| formula | symmetry | case | method | remark | result |
|---|---|---|---|---|---|
| Li2ZnSiSe2S2 | C2, no. 5 | - | rev-vdW-DF2 | - | calculated smallest direct gap 2.956 eV |
| BaSrO8 | C2 | - | OFR2 | - | density of states within about 0.4 eV of the Fermi level 1.030 states/eV per atom |
| cubic antiperovskite Sr3SnO | - | - | HSE06 | - | formation energy -1.58 eV/atom |
| Cs2MoF5 | P4/mmm, no. 123 | biaxially strained by +1.5% in the (001) plane, cell otherwise fixed | r2SCAN | not the ground state; without LO-TO splitting | highest zone-center phonon 500 cm-1 |
| Ba4Ag2AsP | P2/m, no. 10 | - | PBEsol | - | volume 37.3 Å³/atom |
| ScRh2NiB | P4/mmm, no. 123 | biaxially strained by +3% in the (110) plane, cell otherwise fixed | MACE-MPA-0 (machine-learned potential) | without LO-TO splitting | highest zone-center phonon 468 cm-1 |
| Fr2Rb6Te3Se | Fmm2, no. 42 | - | PBEsol | - | volume 50.3 Å³/atom |
| YNbGe | P4/nmm, no. 129 | - | PET-OMat-S (machine-learned potential) | doubtful: the cell is unstable against strain in DFT | elastic constant C11 99.87 GPa; elastic constant C12 103.6 GPa; elastic constant C13 59.47 GPa; elastic constant C33 158.1 GPa; elastic constant C44 52.22 GPa |
| WN | P63mc | - | BLYP | - | calculated band gap 0.00 eV |
| Ta3OsRu2Fe3Zn3 | Imm2, no. 44 | - | HSE06 | - | density of states within about 0.4 eV of the Fermi level 0.306 states/eV per atom; spin polarisation near the Fermi level 32.62 %; largest spin moment on one atom 3.095 μB |
| YAgZnAl2 | I4mm, no. 107 | - | N12 | - | formation energy -0.35 eV/atom |
| MgZn2In2O6 | R3m | - | PBEsol | without LO-TO splitting | highest zone-center phonon 677 cm-1 |
| CsScGeBr6 | P312 | +4.5% shear strain between [11-20] and [0001] | PBEsol | - | energy relative to the unstrained cell 1.112 meV/atom; shear stress 0.197 GPa |
| Sc2SiGeSe6 | R3, no. 146 | (0001) in-plane biaxial strain of -3% | rVV10 | - | lowest optical phonon at the zone centre (negative if imaginary) 78.63 cm⁻¹ |
| V4GaSiC2 | P-6m2 | - | HSE06 | - | calculated band gap 0.00 eV |
| Al2GeS | I-42d, no. 122 | - | PBEsol | - | electron effective mass 0.31 m_e |